{"compound": "Cu3CrF8", "space_group": "C2, monoclinic", "method": "r²SCAN+U", "states at the Fermi level [per eV per atom]": 0.18}
{"compound": "β-tungsten monoboride", "method": "r²SCAN", "colour CIELAB (L*)": 82, "colour CIELAB (a*)": 3, "colour CIELAB (b*)": 2, "colour CIELAB (C*)": 4}
{"compound": "Ca3Ta3NbN8", "space_group": "R-3m, rhombohedral", "method": "r²SCAN", "mean Bader charge (Ca) [e]": 1.42, "mean Bader charge (Ta) [e]": 2.45, "mean Bader charge (Nb) [e]": 2.31, "mean Bader charge (N) [e]": -1.74}
{"compound": "TiCo3Ir2Al2", "space_group": "P-4m2, tetragonal", "method": "r²SCAN", "plasma frequency [eV]": 3.32, "rms Fermi velocity [×10⁵ m/s]": 4.47, "resistivity times mean free path [×10⁻¹⁶ Ω m²]": 22.7, "lowest plasma frequency [eV]": 2.21, "highest plasma frequency [eV]": 3.76, "resistivity times mean free path along best axis [×10⁻¹⁶ Ω m²]": 18.8}
{"compound": "La2Ni3P", "space_group": "Fmmm, orthorhombic", "method": "r²SCAN", "unscreened plasma energy of free electrons [eV]": 2.42, "least unscreened plasma energy over polarisations [eV]": 2.21, "lowest plasmon [eV]": 13.03, "plasmonic quality −ε1/ε2 at 633 nm": 0.30, "sunlight absorbed by an opaque piece [%]": 41, "daylight through a 10 nm film [%]": 27}
{"compound": "LaCu3Al2", "space_group": "Cmmm", "method": "r²SCAN", "width of hyperbolic range [eV]": 0.00, "mean interband ε2 from 800 to 2500 nm": 29}
{"compound": "K2TlYO4", "space_group": "P2/m, monoclinic", "method": "r²SCAN with spin–orbit coupling", "valence spin splitting [meV]": 0.00, "valence spin splitting coefficient α [eV Å]": 0.00, "conduction spin splitting [meV]": 0.00, "conduction spin splitting coefficient α [eV Å]": 0.00}
{"compound": "C14H10ClN3S2", "space_group": "P21", "method": "r²SCAN", "r2SCAN gap without the coupling [eV]": 3.07}
{"compound": "La2Ag2In", "space_group": "Cmmm", "method": "r²SCAN", "field gradient Vzz (In) [×10²¹ V/m²]": 12.3, "field gradient's asymmetry (In)": 0.62, "quadrupole coupling size (In) [MHz]": 229, "highest NQR line (In) [MHz]": 37.0}
{"compound": "NaCuHf2Se5", "space_group": "Cmcm, orthorhombic", "method": "r²SCAN", "mean Bader basin volume (Na) [Å³]": 10.1, "mean Bader basin volume (Cu) [Å³]": 13.6, "mean Bader basin volume (Hf) [Å³]": 13.1, "mean Bader basin volume (Se) [Å³]": 32.7}
{"compound": "ordered Na1.5Li0.5PaSe3", "space_group": "C2/m, monoclinic", "method": "r²SCAN+rVV10", "nearest neighbours (Pa–Se) [Å]": 2.86, "nearest neighbours (Li–Se) [Å]": 2.91, "nearest neighbours (Na–Se) [Å]": 2.97}
{"compound": "Ti5NbGa3", "space_group": "P63/mcm, hexagonal", "method": "r²SCAN", "plasma frequency [eV]": 1.93, "rms Fermi velocity [×10⁵ m/s]": 2.27, "resistivity times mean free path [×10⁻¹⁶ Ω m²]": 34.7, "lowest plasma frequency [eV]": 1.55, "highest plasma frequency [eV]": 2.52, "resistivity times mean free path along best axis [×10⁻¹⁶ Ω m²]": 20.4}
{"compound": "Sr2CaSe3", "space_group": "P-3m1, trigonal", "method": "r²SCAN+rVV10", "electrons per atom (filled shells, Se 4p)": 5.5, "band centre from the valence band top (filled shells, Se 4p) [eV]": -1.31}
{"compound": "Ti2Rh5Au", "space_group": "Pbam, orthorhombic", "method": "r²SCAN", "colour CIELAB (L*)": 84, "colour CIELAB (a*)": 1, "colour CIELAB (b*)": -5, "colour CIELAB (C*)": 5}
{"compound": "Sc2HfRh3", "space_group": "P4/mmm", "method": "r²SCAN", "unscreened plasma energy of free electrons [eV]": 5.10, "lowest plasmon [eV]": 11.74, "plasmonic quality −ε1/ε2 at 633 nm": 0.34, "sunlight absorbed by an opaque piece [%]": 44, "daylight through a 10 nm film [%]": 46, "width of hyperbolic range [eV]": 0.00}
{"compound": "strontium cobaltite", "space_group": "C2/c, monoclinic", "method": "r²SCAN+U", "remark": "elastically unstable", "elastic constant (C46) [GPa]": 6.3}
{"compound": "ordered Ba0.75Sr0.25Po", "space_group": "Cmmm, orthorhombic", "method": "HSE06", "theoretical least direct gap [eV]": 2.07, "theoretical band gap with spin-orbit coupling [eV]": 1.26, "theoretical least direct gap with spin-orbit coupling [eV]": 1.26}
{"compound": "Ta3Ru", "space_group": "P4/mmm, tetragonal", "method": "r²SCAN", "bulk modulus [GPa]": 241}
{"compound": "LaMg5Ni2", "space_group": "Immm, orthorhombic", "method": "r²SCAN", "wavelength (dip in reflectance) [nm]": 600, "reflectance (dip in reflectance) [%]": 62}
{"compound": "Ba2AgZn3Ga4", "space_group": "P-4m2, tetragonal", "method": "r²SCAN", "colour CIELAB (L*)": 78, "colour CIELAB (a*)": 4, "colour CIELAB (b*)": 1, "colour CIELAB (C*)": 4}
{"compound": "Li2PdPb2", "space_group": "Fddd, orthorhombic", "method": "r²SCAN", "absorption of a small sphere in water (400 to 700 nm) [μm²/μm³]": 26, "absorption of a small sphere in water (700 to 1350 nm) [μm²/μm³]": 5.7}
{"compound": "Rb2ReClF5", "space_group": "I4mm, tetragonal", "method": "r²SCAN shifted to the HSE06 gap", "onset of direct absorption at 1 per μm [eV]": 4.03, "theoretical onset above band gap [eV]": 0.15, "onset of direct absorption at 10 per μm [eV]": 6.58, "direct absorption at 589 nm [per μm]": 0.00, "efficiency of an ideal solar cell 0.5 μm thick by direct absorption [%]": 0.0}
{"compound": "Na2NiVS4", "space_group": "P-1, triclinic", "method": "r²SCAN", "mean Bader basin volume (Na) [Å³]": 10.1, "mean Bader basin volume (Ni) [Å³]": 12.9, "mean Bader basin volume (V) [Å³]": 9.7, "mean Bader basin volume (S) [Å³]": 32.3}
{"compound": "KUO2(NO3)3", "space_group": "C2/c, monoclinic", "method": "r²SCAN shifted to the HSE06 gap", "onset of direct absorption at 1 per μm [eV]": 4.79, "theoretical onset above band gap [eV]": 0.00, "onset of direct absorption at 10 per μm [eV]": 5.35, "direct absorption at 589 nm [per μm]": 0.00, "efficiency of an ideal solar cell 0.5 μm thick by direct absorption [%]": 0.0}